Simulation summary

[ωB97M-V without VV10//ωB97X-D3(BJ)] gaseous GaMe2(OSiMe3), name: dimethyl(trimethylsiloxo)gallium (remark: not checked against measurements): mean static electronic polarizability ⟨α⟩ = 17.6 Å3
[ωB97M-V without VV10//ωB97X-D3(BJ)] gaseous SnFBr3, name: tribromofluorotin (remark: not checked against measurements): mean static electronic polarizability ⟨α⟩ = 15.2 Å3
[ωB97M-V without VV10//ωB97X-D3(BJ)] gaseous Mo(NtBu)2F2, name: bis(tert-butylimido)difluoromolybdenum (remark: not checked against measurements): mean static electronic polarizability ⟨α⟩ = 23.7 Å3
[ωB97M-V without VV10//ωB97X-D3(BJ)] gaseous SnH3(OSiMe3), name: trihydrido(trimethylsiloxo)tin (remark: not checked against measurements): mean static electronic polarizability ⟨α⟩ = 15.5 Å3
[ωB97M-V without VV10//ωB97X-D3(BJ)] gaseous CuF(dmap), name: (1-dimethylamino-2-propoxo)fluorocopper (remark: not checked against measurements): mean static electronic polarizability ⟨α⟩ = 14.5 Å3
[ωB97M-V without VV10//ωB97X-D3(BJ)] gaseous ZrF(NMe2), name: (dimethylamido)fluorozirconium (remark: not checked against measurements; a ground state's spin is unsure): mean static electronic polarizability ⟨α⟩ = 17.1 Å3
[ωB97M-V without VV10//ωB97X-D3(BJ)] gaseous InFBr, name: bromofluoroindium (remark: not checked against measurements): mean static electronic polarizability ⟨α⟩ = 9.35 Å3
[ωB97M-V without VV10//ωB97X-D3(BJ)] gaseous Fe(CO)3(NCMe), name: (acetonitrile)tricarbonyliron (remark: not checked against measurements): mean static electronic polarizability ⟨α⟩ = 17.5 Å3